DFT results

crystal	symmetry	expt.	functional	result
Mn₃FeRu₂Ni₃Ga₃	Imm2, no. 44	-	DFT (r2SCAN)	ρ 9.019 g/cm3; average distance from each atom to its closest neighbor 2.492 angstrom; cell length a 4.124 angstrom; lattice parameter b 12.37 angstrom; unit-cell edge length c 5.834 angstrom; mean interatomic distance between ruthenium and its 8 nearest neighbouring atoms 2.551 angstrom
scandium zinc gallium germanide (ScZnGaGe)	Pmmm, no. 47	-	DFT (r2SCAN)	ρ 6.256 g/cm3; average distance from each atom to its closest neighbor 2.819 angstrom; cell length a 3.956 angstrom; lattice parameter b 4.017 angstrom; unit-cell edge length c 4.220 angstrom; average distance from the Ge site to its 12 nearest neighbors 2.875 angstrom
RuIr3	Cmmm	-	DFT (r2SCAN)	ρ 20.07 g/cm3; average distance from each atom to its closest neighbor 2.704 angstrom; cell length a 5.414 angstrom; lattice parameter b 7.661 angstrom; unit-cell edge length c 2.704 angstrom; shortest Ru–X distance (X any atom) 2.704 angstrom
molybdenum indium carbide (Mo₂InC)	P6̄m2, no. 187	-	DFT (r2SCAN)	ρ 9.199 g/cm3; average distance from each atom to its closest neighbor 2.374 angstrom; cell length a 2.971 angstrom; unit-cell edge length c 7.527 angstrom; average distance from the In site to its 12 nearest neighbors 2.970 angstrom
Sr₅CaAg₄Hg₂ intermetallic	C2/m, no. 12	-	DFT (r2SCAN)	ρ 6.180 g/cm3; average distance from each atom to its closest neighbor 3.303 angstrom; cell length a 10.96 angstrom; lattice parameter b 7.737 angstrom; unit-cell edge length c 8.756 angstrom; angle between the a and c axes of the conventional cell 108.5 degrees
SrMgAg2Si2	P-3m1	-	DFT (r2SCAN)	ρ 5.114 g/cm3; average distance from each atom to its closest neighbor 2.730 angstrom; cell length a 4.396 angstrom; unit-cell edge length c 7.446 angstrom; average distance from the Ag site to its 7 nearest neighbors 2.737 angstrom
magnesium aluminum gallium oxide (Mg₂Al₃GaO₈)	R3̄m, no. 166	-	hybrid DFT (HSE06)	ρ 4.024 g/cm3; average distance from each atom to its closest neighbor 1.926 angstrom; cell length a 5.737 angstrom; unit-cell edge length c 14.21 angstrom; mean interatomic distance between aluminum and its 6 nearest neighbouring atoms 1.921 angstrom; mean interatomic distance between gallium and its 6 nearest neighbouring atoms 1.978 angstrom
Ta₄Nb₂C₅N	Cm, no. 8	-	DFT (r2SCAN)	ρ 11.94 g/cm3; average distance from each atom to its closest neighbor 2.240 angstrom; cell length a 6.063 angstrom; lattice parameter b 5.727 angstrom; unit-cell edge length c 8.024 angstrom; angle between the a and c axes of the conventional cell 100.9 degrees
niobium silicide (NbSi)	Fm3̄m, no. 225	-	DFT (r2SCAN)	ρ 5.927 g/cm3; average distance from each atom to its closest neighbor 2.569 angstrom; cell length a 5.137 angstrom; shortest Nb–X distance (X any atom) 2.569 angstrom
Pb5Si3	Amm2	-	DFT (r2SCAN)	ρ 7.188 g/cm3; average distance from each atom to its closest neighbor 2.607 angstrom; cell length a 4.502 angstrom; lattice parameter b 8.047 angstrom; average distance from the Pb site to its 4 nearest neighbors 2.961 angstrom
Cu₆Ge₂S	P6̄2m, no. 189	-	DFT (r2SCAN)	ρ 7.664 g/cm3; cell length a 6.730 angstrom; unit-cell edge length c 3.086 angstrom; mean radius of the first coordination shell around the copper site 2.699 angstrom
CsNa2SbSeS3	Cm	-	DFT (r2SCAN)	ρ 3.195 g/cm3; average distance from each atom to its closest neighbor 2.629 angstrom; cell length a 8.973 angstrom; lattice parameter b 10.35 angstrom; unit-cell edge length c 6.913 angstrom; angle between the a and c axes of the conventional cell 129.6 degrees
copper(II) sulfide (CuS)	F4̄3m, no. 216	CuS (covellite, P63/mmc): density = 4.7 g/cm³ (specific gravity); CuS (zincblende, F-43m): a = 5.387 Å (film, electron diffraction)	DFT-PBEsol	ρ 4.717 g/cm3; average distance from each atom to its closest neighbor 2.219 angstrom; cell length a 5.125 angstrom; average distance from the Cu site to its 4 nearest neighbors 2.219 angstrom
barium titanium iron oxide (Ba₂TiFeO₆)	Fm3̄m, no. 225	-	DFT (r2SCAN)	ρ 6.291 g/cm3; average distance from each atom to its closest neighbor 2.148 angstrom; cell length a 7.941 angstrom; average distance from the Ti site to its 6 nearest neighbors 1.989 angstrom
Rb₂KZrOF₅	I4mm, no. 107	-	DFT (r2SCAN)	ρ 3.572 g/cm3; average distance from each atom to its closest neighbor 2.284 angstrom; cell length a 6.440 angstrom; unit-cell edge length c 9.243 angstrom; average distance from the K site to its 6 nearest neighbors 2.536 angstrom
zirconium carbide (Zr₃C)	Immm, no. 71	-	DFT (r2SCAN)	ρ 6.138 g/cm3; average distance from each atom to its closest neighbor 2.287 angstrom; cell length a 3.351 angstrom; lattice parameter b 4.572 angstrom; unit-cell edge length c 10.09 angstrom; average distance from the Zr site to its 2 nearest neighbors 2.288 angstrom
magnesium oxide (MgO)	P4₂/mnm, no. 136	MgO (periclase, Fm-3m): density = 3.58 g/cm³ (298 K)	DFT (r2SCAN)	ρ 2.711 g/cm3; average distance from each atom to its closest neighbor 1.951 angstrom; cell length a 5.499 angstrom; unit-cell edge length c 3.267 angstrom; average distance from the O site to its 4 nearest neighbors 1.973 angstrom
InGaPAs	Pmn2₁, no. 31	-	DFT (r2SCAN)	ρ 4.984 g/cm3; average distance from each atom to its closest neighbor 2.430 angstrom; cell length a 4.079 angstrom; lattice parameter b 7.070 angstrom; unit-cell edge length c 6.710 angstrom; mean nearest-neighbour distance of P 2.353 angstrom
HgBiP	R3m	-	DFT-PBEsol	ρ 9.315 g/cm3; average distance from each atom to its closest neighbor 2.818 angstrom; cell length a 3.916 angstrom; unit-cell edge length c 17.74 angstrom; average distance from the Bi site to its 3 nearest neighbors 2.731 angstrom
In4Te3N	Pm-3m	-	DFT (r2SCAN)	ρ 6.670 g/cm3; average distance from each atom to its closest neighbor 2.987 angstrom; cell length a 5.973 angstrom; mean interatomic distance between tellurium and its 6 nearest neighbouring atoms 2.987 angstrom; mean interatomic distance between nitrogen and its 6 nearest neighbouring atoms 2.987 angstrom
IrNiCuAl₃ intermetallic	P4mm, no. 99	-	DFT (r2SCAN)	ρ 8.625 g/cm3; average distance from each atom to its closest neighbor 2.529 angstrom; cell length a 2.948 angstrom; unit-cell edge length c 8.761 angstrom; average distance from the Ir site to its 14 nearest neighbors 2.742 angstrom
Ti₂NbAl₅ intermetallic	I4/mmm, no. 139	-	DFT (r2SCAN)	ρ 4.239 g/cm3; average distance from each atom to its closest neighbor 2.759 angstrom; cell length a 3.931 angstrom; unit-cell edge length c 16.40 angstrom; average distance from the Nb site to its 12 nearest neighbors 2.837 angstrom
La₂AsS	P4/mmm, no. 123	-	DFT (r2SCAN)	ρ 5.782 g/cm3; average distance from each atom to its closest neighbor 3.021 angstrom; cell length a 4.277 angstrom; unit-cell edge length c 6.043 angstrom; average distance from the S site to its 6 nearest neighbors 3.023 angstrom
PtAg₂Cu₃ intermetallic	P6̄m2, no. 187	-	DFT (r2SCAN)	ρ 11.71 g/cm3; average distance from each atom to its closest neighbor 2.688 angstrom; cell length a 2.738 angstrom; unit-cell edge length c 13.13 angstrom; average distance from the Ag site to its 12 nearest neighbors 2.730 angstrom